Computed values

We ran LAK on YMgCu4 (F-43m) (r2SCAN structure) and found that its ρλ at constant λ is 13.3 ×10⁻¹⁶ Ω m². We ran LAK on In4 Rh2 Sc5 (Pbam, orthorhombic) (relaxed using the r2SCAN functional, c the shortest axis and b the longest) and found that its product of bulk resistivity and electron mean free path for current along a, with constant mean free path is 31.0 ×10⁻¹⁶ Ω m², its ρ₀λ product along b (constant mean free path approximation) is 33.4 ×10⁻¹⁶ Ω m², its c-axis ρ₀λ figure of merit in the constant-mean-free-path approximation is 14.1 ×10⁻¹⁶ Ω m² and its resistivity × mean free path (constant MFP, based on direction-averaged conductivity) is 22.6 ×10⁻¹⁶ Ω m². We ran LAK on milotaite (PdSbSe) (structure optimized with r2SCAN) and found that its ρλ at constant λ is 29.4 ×10⁻¹⁶ Ω m². When L21 LuAu₂In (structure optimized with r2SCAN) is calculated with DFT-HSE06, the ρλ at constant λ is 11.7 ×10⁻¹⁶ Ω m². When Os1 Ta1 Te4 (Pmn2₁, orthorhombic) (r²SCAN geometry, a < b < c setting) is calculated with LAK (remark: without dispersion, so weakly bound layers or chains may lie too far apart), the product of bulk resistivity and electron mean free path for current along a, with constant mean free path is 28.8 ×10⁻¹⁶ Ω m², the ρ₀λ product along b (constant mean free path approximation) is 130 ×10⁻¹⁶ Ω m², the c-axis ρ₀λ figure of merit in the constant-mean-free-path approximation is 334 ×10⁻¹⁶ Ω m² and the resistivity × mean free path (constant MFP, based on direction-averaged conductivity) is 66.2 ×10⁻¹⁶ Ω m². We ran DFT-r2SCAN on Ga2 Ni1 Sc1 (Cmcm, orthorhombic) (at the r2SCAN equilibrium geometry, lattice constants ordered a < c < b) and found that its product of bulk resistivity and electron mean free path for current along a, with constant mean free path is 11.3 ×10⁻¹⁶ Ω m², its ρ₀λ product along b (constant mean free path approximation) is 18.4 ×10⁻¹⁶ Ω m², its c-axis ρ₀λ figure of merit in the constant-mean-free-path approximation is 19.8 ×10⁻¹⁶ Ω m² and its resistivity × mean free path (constant MFP, based on direction-averaged conductivity) is 15.5 ×10⁻¹⁶ Ω m². We ran r²SCAN with spin–orbit coupling on Au2 Y1 (I4/mmm, tetragonal) (remark: not checked against measurements) and found that its product of bulk resistivity and electron mean free path for current along a, with constant mean free path is 17.2 ×10⁻¹⁶ Ω m², its c-axis ρ₀λ figure of merit in the constant-mean-free-path approximation is 14.6 ×10⁻¹⁶ Ω m² and its direction-averaged ρ₀λ product (constant mean free path approximation) is 16.2 ×10⁻¹⁶ Ω m². We ran DFT-PBEsol on full-Heusler Ni₂NbSn (structure optimized with r2SCAN) (remark: the lattice has imaginary phonons at 295 K in one or more functionals) and found that its ρλ at constant λ is 11.1 ×10⁻¹⁶ Ω m².